With r2SCAN ΔSCF, we obtain for a Ga atom (neighbours O at 1.88, 1.90, 1.94, 1.96 and 2.05 Å; nearest metal Ga at 2.92 Å) in amorphous Ga-Zn-O with Ga:Zn = 5:1 (quenched, defect-free, sample ID 7) (remark: not checked against measurements; a learned potential made the glass) a Ga 2p binding energy relative to the average for gallium in the defect-free film of 0.06 eV.